First-principles data

At the BEEF-vdW level, Zn-site Ga (Ga_Zn) (5-fold site) in Ca3Cu3Zn8 intermetallic in C2/m (1 in 16) shows a density of states within about 0.4 eV of the Fermi level of 0.429 states/eV per atom.

According to r²SCAN, the scandium vanadium aluminum oxide ScV2AlO6 in R3 has a density of states within about 0.4 eV of the Fermi level of 0.386 states/eV per atom, a spin polarisation near the Fermi level of 100 % and a largest spin moment on one atom of 1.676 μB.

According to HSE, Ta-site Zr (Zr_Ta) in TaFe4Zn intermetallic in F-43m (1 in 4) has a density of states within about 0.4 eV of the Fermi level of 0.511 states/eV per atom, a spin polarisation near the Fermi level of -27.32 %, a net spin moment of the cell of 39.28 μB and a largest spin moment on one atom of 3.033 μB.

According to rMS-RPBEl, HfMo2 in Fd-3m has a density of states within about 0.4 eV of the Fermi level of 0.571 states/eV per atom.